formula  symmetry  system  functional  result
Ca2Ni3CuSiGe  P3m1  2 + 2 superlattice  DFT-r2SCAN  DOS within ~0.4 eV of EF 0.487 states/eV per atom
ordered NbTaAl0.5Ga0.5  P-3m1  2 + 2 superlattice  DFT-r2SCAN  DOS within ~0.4 eV of EF 0.672 states/eV per atom
Nb2Se3  P21/m  -  r²SCAN+D3(BJ)  DOS within ~0.4 eV of EF 0.456 states/eV per atom
ZrRu2Si2  I4/mmm  -  vdW-DF  DOS within ~0.4 eV of EF 0.439 states/eV per atom
CaMnAsH  P4/nmm  -  DFT-r2SCAN  DOS within ~0.4 eV of EF 0.410 states/eV per atom; spin polarization P close to the Fermi level -6.25 %; maximum atom-resolved spin moment 2.406 Bohr magnetons
Ti4CdAu  P4/mmm  1 + 1 superlattice  DFT-r2SCAN  DOS within ~0.4 eV of EF 0.760 states/eV per atom
ordered HfZr0.5Ti0.5CSi  P1  2 + 2 superlattice  DFT-PBEsol  DOS within ~0.4 eV of EF 0.374 states/eV per atom
Ti2RuIr  Fm-3m  -  TPSS  DOS within ~0.4 eV of EF 1.188 states/eV per atom
CuIrAl4 intermetallic  P4/mmm  1 + 1 superlattice  BEEF-vdW  DOS within ~0.4 eV of EF 0.427 states/eV per atom
La2Pd2Ag intermetallic  Cmmm  -  DFT-PBEsol  DOS within ~0.4 eV of EF 0.717 states/eV per atom
Pt2Al intermetallic  I4/mmm  -  DFT-PBEsol  DOS within ~0.4 eV of EF 0.349 states/eV per atom; Hill shear modulus 70.40 GPa; VRH-averaged elastic modulus E 191.5 GPa; elastic constant C11 358.1 GPa; elastic constant C12 125.2 GPa; elastic constant C13 201.1 GPa
HfZrGe4  Amm2  1 + 1 superlattice  vdW-DF3-opt2  DOS within ~0.4 eV of EF 0.297 states/eV per atom
BaPtGaSnGe  Aem2  1 + 1 superlattice  DFT-PBEsol  DOS within ~0.4 eV of EF 0.353 states/eV per atom
B11 TiAu  P4/nmm  -  DFT-r2SCAN  DOS within ~0.4 eV of EF 0.530 states/eV per atom
La2CoPdGe4Si2  P4mm  1 + 1 superlattice  DFT-PBEsol  DOS within ~0.4 eV of EF 0.343 states/eV per atom
platinum selenide (PtSe2)  Pa-3  -  DFT-PBEsol  DOS within ~0.4 eV of EF 0.590 states/eV per atom
ordered Hf0.5Ti0.5Ag  P21/m  4 + 4 superlattice  DFT-PBEsol  DOS within ~0.4 eV of EF 0.579 states/eV per atom
ZrCuGa intermetallic  P63/mmc  -  DFT (LDA)  DOS within ~0.4 eV of EF 0.705 states/eV per atom
nickel tin nitride (NiSnN2)  I-42d  -  DFT-PBEsol  DOS within ~0.4 eV of EF 0.656 states/eV per atom
Sr2Pt6BC  P4mm  1 + 1 superlattice  DFT (LDA)  DOS within ~0.4 eV of EF 0.297 states/eV per atom
Zr6Si2BC  C2/m  1 + 1 superlattice  DFT-r2SCAN  DOS within ~0.4 eV of EF 0.639 states/eV per atom
AgAuAl2 intermetallic  Pm  1 + 1 superlattice  SCAN  DOS within ~0.4 eV of EF 0.219 states/eV per atom
TaRhCuPt3 intermetallic  R3m  -  r²SCAN+rVV10  DOS within ~0.4 eV of EF 0.726 states/eV per atom
ordered YSi0.5Ge0.5  C2/m  2 + 2 superlattice  DFT-PBEsol  DOS within ~0.4 eV of EF 0.516 states/eV per atom